DFT results

When trigonal MoReSSe3 in P3m1, #156 is calculated with HSE06 (remark: doubtful), the highest spin moment of any atom is 0.773 Bohr magnetons.
When cubic TiBr2 in Fm-3m, #225 is calculated with HSE06, the highest spin moment of any atom is 1.747 Bohr magnetons.